First-principles data

- OsPt₂ (Immm): PET-OMat-S (machine-learned potential) Hill shear modulus 120.2 GPa, polycrystalline Young's modulus (Hill) 315.8 GPa, polycrystalline Poisson's ratio ν (Hill average) 0.314, polycrystalline longitudinal sound velocity 4.566 km s⁻¹, transverse wave speed cT in a polycrystalline solid 2.377 km s⁻¹, ΘD (elastic) 320.3 K
- Ag₇In₃ (P3m1), -2.25% biaxial strain in the (0001) plane, other dimensions held: LDA (VWN) calculated energy band gap 0.00 eV